DFT results

cubic V4NbZr [F-43m] | PET-OMAD-S (machine-learned potential) | formation energy 0.02 eV per atom
rhombohedral ordered AgIn0.5Ga0.5O2 [R-3m], 1 + 1 superlattice | r²SCAN+D3(BJ) | formation energy -1.30 eV per atom